formula & system & theory & remark & harmonic normal-mode frequency [cm⁻¹] & harmonic band position after H → D exchange [cm⁻¹] \\
\hline
hydroxylated α-cristobalite SiO$_{2}$(101) (single silanols, 4.9 OH/nm²) & band of the skeletal bend at Mo bonded to three N and O (mixed with the Mo-N stretch of N bonded to C and Mo; skeletal bend at C bonded to three C and N; the higher in wavenumber of 2 such; one mode per cell) at the reacting site after the step O-H* + Mo(NtBu)2(NMe2)2 → O-Mo(NtBu)2(NMe2)* + HNMe2, 1.6 nm² surface cell & r2SCAN+rVV10 & such values missed their lab check in r2SCAN+rVV10; the product may have lower forms & 641 & 604 \\